* Cu1 P1 Se5 Ti1 (P-1), substitutional N impurity at the Se site, 2i site at (0.06, 0.23, 0.53), under the growth conditions most favorable for the defect: r2SCAN+rVV10 with HSE06 band edges (remark: further charges may be stable) defect formation energy with EF halfway between the VBM and CBM 1.68 eV
* Cd3 Se4 Zn1 (P-43m), H interstitial defect, at the allowed chemical potentials that minimize its formation energy: r2SCAN+rVV10 with HSE06 band edges defect formation energy with EF halfway between the VBM and CBM 1.51 eV
* C15H13ClN2O2S (P-1), substitutional F impurity at the O site, chemical potentials from equilibrium with the compound's decomposition products, position 2i, (x, y, z) = (0.43, 0.43, 0.11): r2SCAN+rVV10 with HSE06 band edges defect formation energy with EF halfway between the VBM and CBM 2.13 eV
* O4 Pd1 Ti1 (I4_1md), native O interstitial, reservoirs: phases into which the host would decompose: r2SCAN with HSE06 band edges (remark: further charges may be stable) defect formation energy with EF halfway between the VBM and CBM 2.14 eV
* Ag2 Mg1 S1 Se3 Si1 (Cm), substitutional N impurity at the S site, at the allowed chemical potentials that minimize its formation energy: r2SCAN with HSE06 band edges (remark: further charges may be stable) defect formation energy with EF halfway between the VBM and CBM 2.20 eV
* Ge1 Sn1 Te2 (R3m), substitutional F impurity at the Te site, 3a site at x = 0, y = 0, z = 0.78, growth conditions giving the lowest defect formation energy: r2SCAN+rVV10 with HSE06 band edges (remark: further charges may be stable) defect formation energy with EF halfway between the VBM and CBM 1.19 eV
* zircon-type ScPO4 (I4_1/amd), substitutional S impurity at the O site, at the allowed chemical potentials that minimize its formation energy: r2SCAN with HSE06 band edges (remark: further charges may be stable) defect formation energy with EF halfway between the VBM and CBM 2.35 eV
* Mg1 O6 P2 (C2/c), substitutional F impurity at the O site, Wyckoff position 8f (0.03, 0.38, 0.4), at the chemical potential limit most favorable to the defect: r2SCAN with HSE06 band edges defect formation energy with EF halfway between the VBM and CBM 1.09 eV
* X2-Lu2SiO5 (C2/c), P on Si's site, in the growth that favours it most: r2SCAN with HSE06 band edges (remark: further charges may be stable) defect formation energy with EF halfway between the VBM and CBM -0.41 eV
* Ca2V2O7 (C2/m), Ni on V's site, in the growth that favours it most: r2SCAN with HSE06 band edges defect formation energy with EF halfway between the VBM and CBM 3.28 eV
* defect chalcopyrite ZnAl2Se4, H interstitial defect, at the allowed chemical potentials that minimize its formation energy: r2SCAN with HSE06 band edges defect formation energy with EF halfway between the VBM and CBM 1.66 eV
* Cd4 Mg1 Te5 (I-4m2), substitutional Fe impurity at the Mg site, at the allowed chemical potentials that minimize its formation energy: r2SCAN+rVV10 with HSE06 band edges defect formation energy with EF halfway between the VBM and CBM 0.51 eV
* Hg1 Mg3 Se4 (Pmn2_1), H interstitial defect, at the allowed chemical potentials that minimize its formation energy: r2SCAN+rVV10 with HSE06 band edges (remark: further charges may be stable) defect formation energy with EF halfway between the VBM and CBM 1.30 eV
* Ca4Bi2O (I4/mmm), interstitial H, in the growth that favours it most: r2SCAN+rVV10 with HSE06 band edges defect formation energy with EF halfway between the VBM and CBM 1.26 eV
* Mg3 Mo1 N4 (Pmn2_1), substitutional Al impurity at the Mg site, Wyckoff position 4b (0.25, 0.33, 0.5), chemical potentials fixed by the host's decomposition products: r2SCAN with HSE06 band edges (remark: further charges may be stable) defect formation energy with EF halfway between the VBM and CBM 0.47 eV
* Mg2 O3 Zn1 (P-3m1), substitutional Li impurity at the Mg site, at the allowed chemical potentials that minimize its formation energy: r2SCAN with HSE06 band edges (remark: further charges may be stable) defect formation energy with EF halfway between the VBM and CBM -0.37 eV